DFT results

TiZr<sub>2</sub>TaSi<sub>4</sub> (Pmm2); DFT (PBEsol); E<sub>form</sub> -0.5 eV/atom
SrPd<sub>2</sub>Ge<sub>2</sub> (I4/mmm); DFT (PBE); volume 20 Å^3/atom